[DFT-HSE06] HgZn4Te5 (space group I-4m2): theoretical band gap = 1.53 eV